With DFT (r2SCAN), we obtain for an ordered alloy with Ga on 1 of 4 In sites in InP (space group F-43m) (neutral In3GaP4 cell of symmetry P-43m, in shear on (111) along [11-2], other stresses relaxed) a distance between the In-P neighbours that the load stretches most (at 17.5% shear strain) of 2.590 Å, a distance between the In-P neighbours that the load stretches most (at 21% shear strain) of 2.599 Å, a distance between the In-P neighbours that the load stretches most (at 24.5% shear strain) of 2.609 Å, a distance between the In-P neighbours that the load stretches most (at 28% shear strain) of 2.620 Å, a distance between the In-P neighbours that the load stretches most (at 31.5% shear strain) of 2.630 Å and a distance between the In-P neighbours that the load stretches most (at 35% shear strain) of 2.644 Å.